HSE06, as a correction to r²SCAN+rVV10 predicts that the (110) surface of Ta2Zn3O8 (C2/c, no. 15) has an ionisation energy by HSE06 of 8.50 eV and an electron affinity by HSE06 of 2.99 eV.

r²SCAN+D4 gives RhBi7Ge8Te20 (P3m1, no. 156) a magnetic moment of 0.00 μB per atom.

r2SCAN gives Zr2TcAl (Fm-3m) a density of 6.87 g/cm³, an energy above competing phases of 92 meV/atom, a cohesive energy of 5.73 eV/atom and a states at Fermi level of 0.49 per eV per atom.

G₀W₀@r²SCAN (with r²SCAN's spin-orbit coupling added) gives Al4ZnAs4Se (R3m, no. 160) a calculated least direct gap by G0W0 with spin-orbit coupling of 2.67 eV and a calculated excess of the least direct gap over the band gap by G0W0 with spin-orbit coupling of 0.31 eV.